Simulation summary

| Formula | Symmetry | Theory | Mean distance between the boron site and the 6 closest atoms [Å] |
|---|---|---|---|
| Ta2TiVB4 | P2/m | PBEsol | 2.236 |
| YInB2N4 | P2/m | PBEsol | 2.576 |
| Sc2In2BN5 | Cm | PBEsol | 2.120 |